Simulation summary

Calculations on 6H SiC(0001)B on R3m MoS2(0001) with r2SCAN+rVV10 with HSE06 band edges yield a valence band offset (film relative to the substrate) of -0.25 eV and a conduction band offset (film relative to the substrate) of 1.26 eV.

With r2SCAN+rVV10 with HSE06 band edges, we obtain for a P2₁/m ZrSe₃(001)/C2/c SrAl₄O₇(100) junction a valence band offset (film relative to the substrate) of 0.75 eV and a conduction band offset (film relative to the substrate) of -3.89 eV.

With r2SCAN+rVV10 with HSE06 band edges, we obtain for a Fm-3m SnF₃(111)/R-3m Ba₃Nb₂O₈(0001) junction a valence band offset (film relative to the substrate) of 0.51 eV and a conduction band offset (film relative to the substrate) of -1.71 eV.

With r2SCAN+rVV10 with HSE06 band edges, we obtain for C2/c ZnSiO3(100) on Fd-3m Si(111) a valence band offset (film relative to the substrate) of -3.20 eV and a conduction band offset (film relative to the substrate) of 1.24 eV.